Computed values

| Compound | Symmetry | Functional | Remark | Highest Γ-point phonon frequency [1/cm] |
|---|---|---|---|---|
| monoclinic GePdZr | P21/m | DFT-PBEsol | without LO-TO splitting | 256 |
| tetragonal AgAl2Ti | I-4m2 | DFT-PBEsol | without LO-TO splitting | 322 |